DFT results

## zinc-blende Ge0.5Si0.5, substitutional Sb impurity at the Ge site (Sb_Ge), ordered model, charge +1, no free-carrier scattering, 1e20 defects/cm³
HSE06 (partly with r2SCAN force constants) + T-matrix and Boltzmann transport results
remark: the same calculation in r2SCAN missed its lab check on dopants that give free carriers; the real, disordered material conducts heat much less well
average phonon-defect relaxation rate 1/τ at 0.5 THz, force-constant change only: 0.00026 ns⁻¹
average phonon-defect relaxation rate 1/τ at 1 THz, force-constant change only: 0.0048 ns⁻¹
average phonon-defect relaxation rate 1/τ at 1.5 THz, force-constant change only: 0.033 ns⁻¹
average phonon-defect relaxation rate 1/τ at 2 THz, force-constant change only: 0.17 ns⁻¹
average phonon-defect relaxation rate 1/τ at 3 THz, force-constant change only: 4.0 ns⁻¹
average phonon-defect relaxation rate 1/τ at 4 THz, force-constant change only: 3.4 ns⁻¹

## C (Fd-3m), Pt on C's site, charge -1, 3 unpaired electrons, no free-carrier scattering, 1e20 defects/cm³
HSE06 (partly with r2SCAN force constants) + T-matrix and Boltzmann transport results
remark: the same calculation in r2SCAN missed its lab check on dopants that give free carriers; leaves out scattering by the defect's spin or reorientation; from a small supercell, whose images affect the defect strongly
average phonon-defect relaxation rate 1/τ at 4 THz, force-constant change only: 0.20 ns⁻¹
average phonon-defect relaxation rate 1/τ at 6 THz, force-constant change only: 1.0 ns⁻¹
average phonon-defect relaxation rate 1/τ at 8 THz, force-constant change only: 3.7 ns⁻¹
average phonon-defect relaxation rate 1/τ at 12 THz, force-constant change only: 40 ns⁻¹
average phonon-defect relaxation rate 1/τ at 16 THz, force-constant change only: 190 ns⁻¹
average phonon-defect relaxation rate 1/τ at 24 THz, force-constant change only: 110 ns⁻¹

## wurtzite AlN, O interstitial (O_i), charge -2, no free-carrier scattering, 1e20 defects/cm³
r2SCAN + T-matrix and Boltzmann transport results
remark: this method missed its lab check on dopants that give free carriers; the defect's scattering is probably a little low
average phonon-defect relaxation rate 1/τ at 2 THz, force-constant change only: 2.2 ns⁻¹
average phonon-defect relaxation rate 1/τ at 3 THz, force-constant change only: 15 ns⁻¹
average phonon-defect relaxation rate 1/τ at 4 THz, force-constant change only: 76 ns⁻¹
average phonon-defect relaxation rate 1/τ at 6 THz, force-constant change only: 170 ns⁻¹
average phonon-defect relaxation rate 1/τ at 8 THz, force-constant change only: 140 ns⁻¹
average phonon-defect relaxation rate 1/τ at 12 THz, force-constant change only: 130 ns⁻¹

## zinc-blende BAs, substitutional O impurity at the As site (O_As), charge +1, O relaxed off the site, no free-carrier scattering, 1e20 defects/cm³
r2SCAN + T-matrix and Boltzmann transport results
remark: this method missed its lab check on dopants that give free carriers
average phonon-defect relaxation rate 1/τ at 1.5 THz, force-constant change only: 1.3 ns⁻¹
average phonon-defect relaxation rate 1/τ at 2 THz, force-constant change only: 5.1 ns⁻¹
average phonon-defect relaxation rate 1/τ at 3 THz, force-constant change only: 120 ns⁻¹
average phonon-defect relaxation rate 1/τ at 4 THz, force-constant change only: 120 ns⁻¹
average phonon-defect relaxation rate 1/τ at 6 THz, force-constant change only: 85 ns⁻¹
average phonon-defect relaxation rate 1/τ at 8 THz, force-constant change only: 88 ns⁻¹

## B1 N1 (F-43m), substitutional W impurity at the B site (W_B), charge +1, 2 unpaired electrons, no free-carrier scattering, 1e20 defects/cm³
r2SCAN + T-matrix and Boltzmann transport results
remark: this method missed its lab check on dopants that give free carriers; the defect's scattering is probably a little low; leaves out scattering by the defect's spin or reorientation
average phonon-defect relaxation rate 1/τ at 3 THz, force-constant change only: 0.51 ns⁻¹
average phonon-defect relaxation rate 1/τ at 4 THz, force-constant change only: 1.8 ns⁻¹
average phonon-defect relaxation rate 1/τ at 6 THz, force-constant change only: 14 ns⁻¹
average phonon-defect relaxation rate 1/τ at 8 THz, force-constant change only: 98 ns⁻¹
average phonon-defect relaxation rate 1/τ at 12 THz, force-constant change only: 220 ns⁻¹
average phonon-defect relaxation rate 1/τ at 16 THz, force-constant change only: 130 ns⁻¹

## zincite (ZnO), zinc-site boron, charge +1, defect conc. 1E20 cm-3, w/o free-carrier scattering
r2SCAN + T-matrix and Boltzmann transport results
remark: this method missed its lab check on dopants that give free carriers; the defect's scattering is probably a little low
average phonon-defect relaxation rate 1/τ at 1.5 THz, force-constant change only: 2.3 ns⁻¹
average phonon-defect relaxation rate 1/τ at 2 THz, force-constant change only: 6.1 ns⁻¹
average phonon-defect relaxation rate 1/τ at 3 THz, force-constant change only: 40 ns⁻¹
average phonon-defect relaxation rate 1/τ at 4 THz, force-constant change only: 58 ns⁻¹

## magnesium oxide MgO (Fm-3m), F interstitial (F_i), charge -1, no free-carrier scattering, 1e20 defects/cm³
HSE06 (partly with r2SCAN force constants) + T-matrix and Boltzmann transport results
remark: the same calculation in r2SCAN missed its lab check on dopants that give free carriers; the defect's scattering is probably a little low
average phonon-defect relaxation rate 1/τ at 2 THz, force-constant change only: 1100 ns⁻¹
average phonon-defect relaxation rate 1/τ at 3 THz, force-constant change only: 500 ns⁻¹
average phonon-defect relaxation rate 1/τ at 4 THz, force-constant change only: 290 ns⁻¹
average phonon-defect relaxation rate 1/τ at 6 THz, force-constant change only: 340 ns⁻¹
average phonon-defect relaxation rate 1/τ at 8 THz, force-constant change only: 160 ns⁻¹
average phonon-defect relaxation rate 1/τ at 12 THz, force-constant change only: 220 ns⁻¹

## beta-SiC, substitutional Zr impurity at the Si site (Zr_Si), neutral, 1e20 defects/cm³
HSE06 (partly with r2SCAN force constants) + T-matrix and Boltzmann transport results
remark: the same calculation in r2SCAN missed its lab check; from a small supercell, whose images affect the defect strongly
average phonon-defect relaxation rate 1/τ at 2 THz, force-constant change only: 0.28 ns⁻¹
average phonon-defect relaxation rate 1/τ at 3 THz, force-constant change only: 1.6 ns⁻¹
average phonon-defect relaxation rate 1/τ at 4 THz, force-constant change only: 6.5 ns⁻¹
average phonon-defect relaxation rate 1/τ at 6 THz, force-constant change only: 92 ns⁻¹
average phonon-defect relaxation rate 1/τ at 8 THz, force-constant change only: 150 ns⁻¹
average phonon-defect relaxation rate 1/τ at 12 THz, force-constant change only: 32 ns⁻¹

## ZB InP, F interstitial (F_i), charge -1, no free-carrier scattering, 1e20 defects/cm³
PBEsol (partly with r2SCAN force constants) + T-matrix and Boltzmann transport results
remark: the same calculation in r2SCAN missed its lab check on dopants that give free carriers; the defect's scattering is probably a little low
average phonon-defect relaxation rate 1/τ at 0.5 THz, force-constant change only: 0.044 ns⁻¹
average phonon-defect relaxation rate 1/τ at 1 THz, force-constant change only: 1.1 ns⁻¹
average phonon-defect relaxation rate 1/τ at 1.5 THz, force-constant change only: 14 ns⁻¹
average phonon-defect relaxation rate 1/τ at 2 THz, force-constant change only: 27 ns⁻¹
average phonon-defect relaxation rate 1/τ at 3 THz, force-constant change only: 22 ns⁻¹

## monoclinic Ga2O3, substitutional Cl impurity at the O site (Cl_O), threefold (two octahedral Ga neighbors) O site, charge +1, no free-carrier scattering, 1e20 defects/cm³
r2SCAN + T-matrix and Boltzmann transport results
remark: this method missed its lab check on dopants that give free carriers; the defect's scattering is probably a little low
average phonon-defect relaxation rate 1/τ at 1.5 THz, force-constant change only: 0.85 ns⁻¹
average phonon-defect relaxation rate 1/τ at 2 THz, force-constant change only: 4.1 ns⁻¹
average phonon-defect relaxation rate 1/τ at 3 THz, force-constant change only: 33 ns⁻¹
average phonon-defect relaxation rate 1/τ at 4 THz, force-constant change only: 55 ns⁻¹
average phonon-defect relaxation rate 1/τ at 6 THz, force-constant change only: 65 ns⁻¹

## diamond-cubic Ge, substitutional Bi (Bi_Ge), charge +1, no free-carrier scattering, 1e20 defects/cm³
PBEsol (partly with r2SCAN force constants) + T-matrix and Boltzmann transport results
remark: the same calculation in r2SCAN missed its lab check on dopants that give free carriers; the host's gap nearly or wholly closes in this functional
average phonon-defect relaxation rate 1/τ at 0.5 THz, force-constant change only: 0.0053 ns⁻¹
average phonon-defect relaxation rate 1/τ at 1 THz, force-constant change only: 0.11 ns⁻¹
average phonon-defect relaxation rate 1/τ at 1.5 THz, force-constant change only: 2.4 ns⁻¹
average phonon-defect relaxation rate 1/τ at 2 THz, force-constant change only: 32 ns⁻¹
average phonon-defect relaxation rate 1/τ at 3 THz, force-constant change only: 21 ns⁻¹
average phonon-defect relaxation rate 1/τ at 4 THz, force-constant change only: 0.61 ns⁻¹

## diamond cubic Si (Fd-3m), interstitial Li, charge +1, no free-carrier scattering, 1e20 defects/cm³
HSE06 (partly with r2SCAN force constants) + T-matrix and Boltzmann transport results
remark: the same calculation in r2SCAN missed its lab check on dopants that give free carriers
average phonon-defect relaxation rate 1/τ at 1 THz, force-constant change only: 0.0053 ns⁻¹
average phonon-defect relaxation rate 1/τ at 1.5 THz, force-constant change only: 0.031 ns⁻¹
average phonon-defect relaxation rate 1/τ at 2 THz, force-constant change only: 0.11 ns⁻¹
average phonon-defect relaxation rate 1/τ at 3 THz, force-constant change only: 1.2 ns⁻¹
average phonon-defect relaxation rate 1/τ at 4 THz, force-constant change only: 14 ns⁻¹
average phonon-defect relaxation rate 1/τ at 6 THz, force-constant change only: 42 ns⁻¹

## alpha-Al2O3 (R-3c), C on Al's site, charge +1, C relaxed off the site, no free-carrier scattering, 1e20 defects/cm³
r2SCAN + T-matrix and Boltzmann transport results
remark: this method missed its lab check on dopants that give free carriers; the defect's scattering is probably a little low
average phonon-defect relaxation rate 1/τ at 2 THz, force-constant change only: 1.5 ns⁻¹
average phonon-defect relaxation rate 1/τ at 3 THz, force-constant change only: 7.7 ns⁻¹
average phonon-defect relaxation rate 1/τ at 4 THz, force-constant change only: 27 ns⁻¹
average phonon-defect relaxation rate 1/τ at 6 THz, force-constant change only: 210 ns⁻¹
average phonon-defect relaxation rate 1/τ at 8 THz, force-constant change only: 200 ns⁻¹
average phonon-defect relaxation rate 1/τ at 12 THz, force-constant change only: 210 ns⁻¹

## zinc-blende GaP, substitutional F impurity at the P site (F_P), charge +2, F relaxed off the site, no free-carrier scattering, 1e20 defects/cm³
r2SCAN + T-matrix and Boltzmann transport results
remark: this method missed its lab check on dopants that give free carriers; the defect's scattering is probably a little low
average phonon-defect relaxation rate 1/τ at 0.5 THz, force-constant change only: 0.071 ns⁻¹
average phonon-defect relaxation rate 1/τ at 1 THz, force-constant change only: 1.5 ns⁻¹
average phonon-defect relaxation rate 1/τ at 1.5 THz, force-constant change only: 13 ns⁻¹
average phonon-defect relaxation rate 1/τ at 2 THz, force-constant change only: 81 ns⁻¹
average phonon-defect relaxation rate 1/τ at 3 THz, force-constant change only: 73 ns⁻¹

## zinc-blende GaAs (F-43m), substitutional Bi impurity at the Ga site (Bi_Ga), neutral, 1e20 defects/cm³
PBEsol (partly with r2SCAN force constants) + T-matrix and Boltzmann transport results
remark: the same calculation in r2SCAN missed its lab check; from a small supercell, whose images affect the defect strongly
average phonon-defect relaxation rate 1/τ at 0.5 THz, force-constant change only: 0.22 ns⁻¹
average phonon-defect relaxation rate 1/τ at 1 THz, force-constant change only: 6.9 ns⁻¹
average phonon-defect relaxation rate 1/τ at 1.5 THz, force-constant change only: 140 ns⁻¹
average phonon-defect relaxation rate 1/τ at 2 THz, force-constant change only: 63 ns⁻¹
average phonon-defect relaxation rate 1/τ at 3 THz, force-constant change only: 43 ns⁻¹
average phonon-defect relaxation rate 1/τ at 4 THz, force-constant change only: 5.7 ns⁻¹

## bixbyite In2O3 (Ia-3), Ni on In's site, S6-symmetric In site, charge +1, no free-carrier scattering, 1e20 defects/cm³
PBEsol (partly with r2SCAN force constants) + T-matrix and Boltzmann transport results
remark: the same calculation in r2SCAN missed its lab check on dopants that give free carriers; the defect's scattering is probably a little low; the change in the bonds probably reaches beyond the atoms calculated
average phonon-defect relaxation rate 1/τ at 0.5 THz, force-constant change only: 0.024 ns⁻¹
average phonon-defect relaxation rate 1/τ at 1 THz, force-constant change only: 0.32 ns⁻¹
average phonon-defect relaxation rate 1/τ at 1.5 THz, force-constant change only: 1.3 ns⁻¹
average phonon-defect relaxation rate 1/τ at 2 THz, force-constant change only: 4.1 ns⁻¹
average phonon-defect relaxation rate 1/τ at 3 THz, force-constant change only: 31 ns⁻¹
average phonon-defect relaxation rate 1/τ at 4 THz, force-constant change only: 51 ns⁻¹

## wurtzite BeO (P63mc), P on Be's site, charge +3, no free-carrier scattering, 1e20 defects/cm³
PBEsol (partly with r2SCAN force constants) + T-matrix and Boltzmann transport results
remark: the same calculation in r2SCAN missed its lab check on dopants that give free carriers; the defect's scattering is probably a little low; from a small supercell, whose images affect the defect strongly; the force constants are rough
average phonon-defect relaxation rate 1/τ at 3 THz, force-constant change only: 0.62 ns⁻¹
average phonon-defect relaxation rate 1/τ at 4 THz, force-constant change only: 2.1 ns⁻¹
average phonon-defect relaxation rate 1/τ at 6 THz, force-constant change only: 14 ns⁻¹
average phonon-defect relaxation rate 1/τ at 8 THz, force-constant change only: 95 ns⁻¹
average phonon-defect relaxation rate 1/τ at 12 THz, force-constant change only: 190 ns⁻¹
average phonon-defect relaxation rate 1/τ at 16 THz, force-constant change only: 210 ns⁻¹

## α-GaN, substitutional Ru impurity at the Ga site (Ru_Ga), charge +1, no free-carrier scattering, 1e20 defects/cm³
HSE06 (partly with r2SCAN force constants) + T-matrix and Boltzmann transport results
remark: the same calculation in r2SCAN missed its lab check on dopants that give free carriers; the defect's scattering is probably a little low; from a small supercell, whose images affect the defect strongly
average phonon-defect relaxation rate 1/τ at 1 THz, force-constant change only: 0.016 ns⁻¹
average phonon-defect relaxation rate 1/τ at 1.5 THz, force-constant change only: 0.093 ns⁻¹
average phonon-defect relaxation rate 1/τ at 2 THz, force-constant change only: 0.35 ns⁻¹
average phonon-defect relaxation rate 1/τ at 3 THz, force-constant change only: 3.5 ns⁻¹
average phonon-defect relaxation rate 1/τ at 4 THz, force-constant change only: 49 ns⁻¹
average phonon-defect relaxation rate 1/τ at 6 THz, force-constant change only: 27 ns⁻¹

## wurtzite InN, substitutional Mg impurity at the In site (Mg_In), charge -1, no free-carrier scattering, 1e20 defects/cm³
PBEsol (partly with r2SCAN force constants) + T-matrix and Boltzmann transport results
remark: the same calculation in r2SCAN missed its lab check on dopants that give free carriers; the defect's scattering is probably a little low; the host's gap nearly or wholly closes in this functional
average phonon-defect relaxation rate 1/τ at 0.5 THz, force-constant change only: 0.0026 ns⁻¹
average phonon-defect relaxation rate 1/τ at 1 THz, force-constant change only: 0.048 ns⁻¹
average phonon-defect relaxation rate 1/τ at 1.5 THz, force-constant change only: 0.26 ns⁻¹
average phonon-defect relaxation rate 1/τ at 2 THz, force-constant change only: 0.92 ns⁻¹
average phonon-defect relaxation rate 1/τ at 3 THz, force-constant change only: 7.3 ns⁻¹
average phonon-defect relaxation rate 1/τ at 4 THz, force-constant change only: 6.2 ns⁻¹

## zinc indium gallium oxide ZnInGaO4 (R3m), Mg interstitial (Mg_i), ordered model, charge +2, no free-carrier scattering, 1e20 defects/cm³
HSE06 (partly with r2SCAN force constants) + T-matrix and Boltzmann transport results
remark: the same calculation in r2SCAN missed its lab check on dopants that give free carriers; the defect's scattering is probably a little low; the real, disordered material conducts heat much less well
average phonon-defect relaxation rate 1/τ at 0.5 THz, force-constant change only: 0.020 ns⁻¹
average phonon-defect relaxation rate 1/τ at 1 THz, force-constant change only: 0.30 ns⁻¹
average phonon-defect relaxation rate 1/τ at 1.5 THz, force-constant change only: 1.9 ns⁻¹
average phonon-defect relaxation rate 1/τ at 2 THz, force-constant change only: 7.7 ns⁻¹
average phonon-defect relaxation rate 1/τ at 3 THz, force-constant change only: 98 ns⁻¹
average phonon-defect relaxation rate 1/τ at 4 THz, force-constant change only: 140 ns⁻¹

## zinc-blende BP (F-43m), Si on B's site, charge +1, no free-carrier scattering, 1e20 defects/cm³
PBEsol (partly with r2SCAN force constants) + T-matrix and Boltzmann transport results
remark: the same calculation in r2SCAN missed its lab check on dopants that give free carriers
average phonon-defect relaxation rate 1/τ at 1.5 THz, force-constant change only: 0.012 ns⁻¹
average phonon-defect relaxation rate 1/τ at 2 THz, force-constant change only: 0.040 ns⁻¹
average phonon-defect relaxation rate 1/τ at 3 THz, force-constant change only: 0.23 ns⁻¹
average phonon-defect relaxation rate 1/τ at 4 THz, force-constant change only: 0.89 ns⁻¹
average phonon-defect relaxation rate 1/τ at 6 THz, force-constant change only: 13 ns⁻¹
average phonon-defect relaxation rate 1/τ at 8 THz, force-constant change only: 64 ns⁻¹

## m-HfO2, substitutional Al impurity at the Hf site (Al_Hf), charge +1, no free-carrier scattering, 1e20 defects/cm³
HSE06 (partly with r2SCAN force constants) + T-matrix and Boltzmann transport results
remark: the same calculation in r2SCAN missed its lab check on dopants that give free carriers; the defect's scattering is probably a little low; the host's anharmonic force constants fit less well than usual; rough, as a distortion around the defect is nearly unstable
average phonon-defect relaxation rate 1/τ at 1.5 THz, force-constant change only: 150 ns⁻¹
average phonon-defect relaxation rate 1/τ at 2 THz, force-constant change only: 28 ns⁻¹
average phonon-defect relaxation rate 1/τ at 3 THz, force-constant change only: 69 ns⁻¹
average phonon-defect relaxation rate 1/τ at 4 THz, force-constant change only: 82 ns⁻¹
average phonon-defect relaxation rate 1/τ at 6 THz, force-constant change only: 110 ns⁻¹
average phonon-defect relaxation rate 1/τ at 8 THz, force-constant change only: 120 ns⁻¹

## beta-Si3N4, substitutional P impurity at the N site (P_N), 6h N site, neutral, P relaxed off the site, 1e20 defects/cm³
r2SCAN + T-matrix and Boltzmann transport results
remark: this method missed its lab check; this method makes the pure crystal's conductivity far too high
average phonon-defect relaxation rate 1/τ at 2 THz, force-constant change only: 0.31 ns⁻¹
average phonon-defect relaxation rate 1/τ at 3 THz, force-constant change only: 3.9 ns⁻¹
average phonon-defect relaxation rate 1/τ at 4 THz, force-constant change only: 7.4 ns⁻¹
average phonon-defect relaxation rate 1/τ at 6 THz, force-constant change only: 82 ns⁻¹
average phonon-defect relaxation rate 1/τ at 8 THz, force-constant change only: 110 ns⁻¹
average phonon-defect relaxation rate 1/τ at 12 THz, force-constant change only: 90 ns⁻¹

## rutile GeO2 (P4_2/mnm), substitutional As impurity at the Ge site (As_Ge), charge +1, no free-carrier scattering, 1e20 defects/cm³
PBEsol (partly with r2SCAN force constants) + T-matrix and Boltzmann transport results
remark: the same calculation in r2SCAN missed its lab check on dopants that give free carriers; the defect's scattering is probably a little low; the change in the bonds probably reaches beyond the atoms calculated
average phonon-defect relaxation rate 1/τ at 1.5 THz, force-constant change only: 0.044 ns⁻¹
average phonon-defect relaxation rate 1/τ at 2 THz, force-constant change only: 0.15 ns⁻¹
average phonon-defect relaxation rate 1/τ at 3 THz, force-constant change only: 0.96 ns⁻¹
average phonon-defect relaxation rate 1/τ at 4 THz, force-constant change only: 4.7 ns⁻¹
average phonon-defect relaxation rate 1/τ at 6 THz, force-constant change only: 20 ns⁻¹
average phonon-defect relaxation rate 1/τ at 8 THz, force-constant change only: 18 ns⁻¹